gaseous InH3, name: indium trihydride by CCSD(T)//ωB97X-D3(BJ) (remark: not checked against measurements) -> vertical ionisation energy (VIE) 10.62 eV, adiabatic ionization energy (cation is a weakly bound complex of fragments) 9.62 eV, EA_v 0.35 eV, adiabatic electron affinity (EA_a) 0.56 eV, vertical electron detachment energy of the anion 1.12 eV
gaseous MoO(NH2)2, name: diamidooxomolybdenum by ωB97M-V//ωB97X-D3(BJ) (remark: not checked against measurements; a ground state's spin is unsure) -> vertical ionisation energy (VIE) 7.18 eV, adiabatic ionization potential 7.13 eV, EA_v 0.06 eV, adiabatic electron affinity (EA_a) 0.91 eV